DFT results

DFT (r2SCAN) gives In₃Al₃P₅N (No. 156) (remark: without LO-TO splitting) a top zone-centre optical mode of 708 cm⁻¹. HISS gives Re₂As₃P₅ (No. 1) an electron effective mass of 0.26 mₑ.